Calculated properties

compound	space group	case	method	ΔE_sub [eV]
Ag3P11	Cm, monoclinic	tin substitutional on phosphorus (Sn_P) (site 5 of 7), 1 in 22	HSE06	0.97
LaIrPdAs2	P4/nmm, tetragonal	strontium substitutional on lanthanum (Sr_La), 1 in 8	PET-OMAD-S (machine-learned potential)	0.93